Computed values

Compound & Case & Method & Remark & Result \\
\hline
amorphous SiO$_{2}$ with 4.1 Si-CH$_{3}$ groups/nm² & C atom (in C2H4O2; bonded to 3 H and C) of reacted acetic acid (turned into C3H7O2 (with CH3 from the slab, on Si)), θ = 0.69 nm⁻² & HSE06 ΔSCF on r2SCAN+rVV10 geometries & its lab check passed, but had no case like this; one small patch, and a learned potential made the glass; other products may be lower & C 1s BE (vs. E$_{vac}$ of the adsorbate-free surface, one-point calibration to experiment) 289.60 eV \\
(OH + H)/Si(100)-(2×1) (one pair per dimer, all OH on one side of the row) & C atom (bonded to H, O and 2 C) of intact adsorbed AlMe2(OiPr), θ = 0.85 nm⁻² & r2SCAN ΔSCF on r2SCAN+rVV10 geometries & its lab check passed, but had no case like this & C 1s BE (vs. E$_{vac}$ of the adsorbate-free surface, one-point calibration to experiment) 290.44 eV \\
clean RuAl(110) surface & C atom (bonded to 3 H and Al, and to Ru of the surface) of intact adsorbed AlMe2Cl, θ = 1.00 nm⁻² & r2SCAN ΔSCF on r2SCAN+rVV10 geometries & its lab check passed, but had no case like this; at best metastable, as a reacted form is lower & Fermi-referenced C 1s XPS binding energy calibrated to a single measured peak 283.73 eV \\
F-terminated m-HfO$_{2}$($\bar{1}$11) (18.3 F nm⁻²) & C atom (bonded to H, N and C; one of 2 alike) of intact adsorbed pyridine, θ = 0.76 nm⁻² & PBEsol ΔSCF on r2SCAN+rVV10 geometries & its lab check passed, but had no case like this; the surface is metastable, as it has a lower form; a bond of the surface opens & C 1s BE (vs. E$_{vac}$ of the adsorbate-free surface, one-point calibration to experiment) 292.14 eV \\
Ru(0001), with a full layer of H in fcc hollows & C atom (bonded to H, C and N; one of 2 alike) of intact adsorbed 1,3-dimethylimidazol-2-ylidene, coverage 0.99 per nm² & r2SCAN ΔSCF on r2SCAN+rVV10 geometries & its lab check passed, but had no case like this; at best metastable, as a reacted form is lower; the hole is probably overscreened in this small cell; a charge-transfer final state, so the main line may lie higher & Fermi-referenced C 1s XPS binding energy calibrated to a single measured peak 285.95 eV \\
β-Si$_{3}$N$_{4}$(0001) surface with 6.0 NH$_{2}$ and 6.0 NH groups per nm² & C atom (in C12H27HfO3; bonded to O and 3 C; one of 3 alike) of the adsorbed product of the step N-H* + Hf(OtBu)4 → N-Hf(OtBu)3* + tBuOH, θ = 0.67 nm⁻² & HSE06 ΔSCF on r2SCAN+rVV10 geometries & its lab check passed, but had no case like this; the product may have lower forms & C 1s BE (vs. E$_{vac}$ of the adsorbate-free surface, one-point calibration to experiment) 290.76 eV \\
bare α-Al2O3(0001) & C atom (bonded to H, 2 C and N; one of 2 alike) of intact adsorbed SiH3(NiPr2), coverage 0.73 per nm² & r2SCAN ΔSCF on r2SCAN+rVV10 geometries & its lab check passed, but had no case like this; at best metastable, as a reacted form is lower & C 1s BE (vs. E$_{vac}$ of the adsorbate-free surface, one-point calibration to experiment) 291.20 eV \\
pristine Mo(110) & C atom (bonded to 3 H and C; one of 2 alike) of intact adsorbed iPrOH, θ = 0.89 nm⁻² & PBEsol ΔSCF on r2SCAN+rVV10 geometries & the hole is probably overscreened in this small cell & Fermi-referenced C 1s XPS binding energy calibrated to a single measured peak 285.44 eV \\
CoSi$_{2}$(111) without adsorbates, its outer trilayer consisting of one Co plane between two Si planes & C atom (bonded to 3 H and Pt; 6.3 Å above the adsorbate-free surface's top heavy atom) of intact adsorbed Pt(MeCp)Me3, θ = 0.91 nm⁻² & RPBE ΔSCF on r2SCAN+rVV10 geometries & its lab check passed, but had no case like this; a charge-transfer final state, so the main line may lie higher & Fermi-referenced C 1s XPS binding energy calibrated to a single measured peak 284.21 eV \\
pristine W(110) & C atom (bonded to 3 H and C; one of 3 alike) of intact adsorbed (2,4-dimethylpentadienyl)(ethylcyclopentadienyl)ruthenium, θ = 0.88 nm⁻² & r2SCAN ΔSCF on r2SCAN+rVV10 geometries & its lab check passed, but had no case like this; partly dissociated, with a bond stretched by over 18% & Fermi-referenced C 1s XPS binding energy calibrated to a single measured peak 285.05 eV \\
pristine Ir(111) & C atom (in CHO; bonded to H and O, and to Ir of the surface) of reacted HCHO (split into CHO (on Ir) and H (on Ir)), θ = 0.98 nm⁻² & RPBE ΔSCF on r2SCAN+rVV10 geometries & other products may be lower & Fermi-referenced C 1s XPS binding energy calibrated to a single measured peak 285.12 eV \\
hydroxylated (010) face of beta-Ga$_{2}$O$_{3}$ bearing 5.8 terminal and 5.8 bridging OH groups per square nanometer & C atom (in C3H9Si; bonded to 3 H and Si; one of 3 alike) of the adsorbed product of the step O-H* + SiMe3(NMe2) → O-SiMe3* + HNMe2, θ = 0.73 nm⁻² & PBEsol ΔSCF on r2SCAN+rVV10 geometries & its lab check passed, but had no case like this; the product may have lower forms & C 1s BE (vs. E$_{vac}$ of the adsorbate-free surface, one-point calibration to experiment) 288.86 eV \\
bare Co(0001) & C atom (in C6H5S; bonded to H and 2 C, and to Co of the surface; C-C 1.43 to 1.44 Å, C-surface Co 2.32 Å; one of 2 alike) of reacted PhSH (split into C6H5S (on Co) and H (on Co)), coverage 1.19 per nm² & RPBE ΔSCF on r2SCAN+rVV10 geometries & its lab check passed, but had no case like this; other products may be lower & Fermi-referenced C 1s XPS binding energy calibrated to a single measured peak 284.64 eV \\
bare Cu(111) & C atom (in C4FeO4; bonded to O and Fe; one of 2 alike) of reacted Fe(CO)5 (split into C4FeO4 (on Cu) and CO (on Cu)), coverage 1.14 per nm² & RPBE ΔSCF on r2SCAN+rVV10 geometries & its lab check passed, but had no case like this; other products may be lower & Fermi-referenced C 1s XPS binding energy calibrated to a single measured peak 285.89 eV \\
hydroxylated monoclinic ZrO$_{2}$ ($\bar{1}$11) facet with 4.5 μ-OH groups per nm² & C atom (in C9H17N2O3Zr; bonded to H, 2 C and Zr; C-C 1.39 to 1.41 Å, C-Zr 2.55 Å) of the adsorbed product of the step O-Zr(C5H5)(NMe2)2* + O3 → O-Zr(NMe2)2(C5H5O3)* (earlier: ZrCp(NMe2)3 binds at O-H and loses NMe2 as HNMe2), θ = 0.75 nm⁻² & HSE06 ΔSCF on r2SCAN+rVV10 geometries & its lab check passed, but had no case like this; the product may have lower forms & C 1s BE (vs. E$_{vac}$ of the adsorbate-free surface, one-point calibration to experiment) 289.94 eV \\
bare AlN(10-10) & C atom (bonded to 3 H and In, and to Al of the surface; one of 2 alike) of intact adsorbed InMe3, coverage 1.08 per nm² & r2SCAN ΔSCF on r2SCAN+rVV10 geometries & its lab check passed, but had no case like this; partly dissociated, with a bond stretched by over 18%; at best metastable, as a reacted form is lower & C 1s BE (vs. E$_{vac}$ of the adsorbate-free surface, one-point calibration to experiment) 288.63 eV \\
pristine Al(111) & C atom (in C2H6Ga; bonded to 3 H and Ga; one of 2 alike) of reacted GaMe3 (split into C2H6Ga (on Al) and CH3 (on Al)), θ = 0.91 nm⁻² & PBEsol ΔSCF on r2SCAN+rVV10 geometries & its lab check passed, but had no case like this; other products may be lower & Fermi-referenced C 1s XPS binding energy calibrated to a single measured peak 283.53 eV \\
Ge(100)-(2×1), with one H on each dimer atom & C atom (in C9H24HfN3; bonded to 3 H and N; one of 3 alike) of the adsorbed product of the step Ge-H* + Hf(NEtMe)4 → Ge-Hf(NEtMe)3* + HNEtMe, coverage 0.78 per nm² & HSE06 ΔSCF on r2SCAN+rVV10 geometries & its lab check passed, but had no case like this; the product may have lower forms & C 1s BE (vs. E$_{vac}$ of the adsorbate-free surface, one-point calibration to experiment) 290.16 eV \\
gaseous trimethoxy(propyl)silane (Si(nPr)(OMe)3) & C atom (bonded to 3 H and C), isolated-molecule calculation & RPBE ΔSCF on r2SCAN+rVV10 geometries & - & carbon 1s ionisation energy referred to the vacuum level and calibrated against one measured line 290.38 eV; XPS chemical shift of C 1s vs. C bonded to 4 H in CH$_{4}$(g) -0.46 eV \\
Si0.5Ge0.5(100)-(2×1), with one H on each dimer atom & C atom (in CF2; bonded to 2 F, and to Si and Ge of the surface) of reacted CF2 (inserted into a surface Ge-Si bond), coverage 0.82 per nm² & r2SCAN ΔSCF on r2SCAN+rVV10 geometries & one random arrangement of the alloy; other products may be lower & C 1s BE (vs. E$_{vac}$ of the adsorbate-free surface, one-point calibration to experiment) 292.12 eV \\